Simulation summary

Task: estimate the DD-RSH-CAM with spin-orbit coupling result for Ag2ZnI4 (space group I-42m, no. 121).
Answer: computed lowest direct band-to-band transition energy minus band gap in DD-RSH-CAM 0.00 eV

Q: What does DD-RSH-CAM with spin-orbit coupling give for BeGa2S4 (space group I-42m, no. 121)?
A: The computed lowest direct band-to-band transition energy minus band gap in DD-RSH-CAM is 0.00 eV.

Task: estimate the DD-RSH-CAM with spin-orbit coupling result for Zn2GeS4 (space group I-42m, no. 121).
Answer: computed lowest direct band-to-band transition energy minus band gap in DD-RSH-CAM 0.00 eV